Calculated properties

HSE06+D3(BJ) predicts that As replacing Te (site 1 of 2) in ordered HfS0.4Se1.2Te0.4 [P3m1] (1 in 6) (remark: doubtful: it includes the strain energy of another functional's geometry) has a substitution energy E_sub of 1.3 eV.
BEEF-vdW gives Pb1 Te4 Zn2 [Fmm2] a density of electronic states g(E) within roughly 0.4 eV on either side of the Fermi level of 0.322 states/eV per atom.
GGA-PBEsol gives Fe substituting for In in thortveitite-type In2Ge2O7 [C2/m] (1 in 8) a total magnetization of the cell of 5 μ_B and a largest local magnetic moment (spin contribution) of 3.910 μ_B.
PBEsol+SOC predicts that the (110) surface of Al2 Co3 Mg1 [P4/mmm] (4.0 Å film) has an E_surf of 2.0 J/m².
HSE gives Sb4 Ta5 [I4/m] a density of electronic states g(E) within roughly 0.2 eV on either side of the Fermi level of 0.337 states/eV per atom.
PBEsol+DMFT gives Co1 Ni4 Pd1 [P4mm] a largest paramagnetic-state d-shell local moment at long times of 1.535 μ_B, a largest equal-time local magnetic moment of any d shell of 1.855 μ_B and a quasi-particle mass in units of the bare band mass of 2.960.
LDA gives the (101) surface of Al4 Au1 Pd1 [P4/mmm] (10.3 Å film) an E_vac − EF of 4.3 eV.
LDA predicts that the (11-20) surface of C2 Ga1 Ge1 V4 [P-6m2] (4.4 Å film) (remark: doubtful: it includes the strain energy of another functional's geometry) has an E_surf of 2.9 J/m².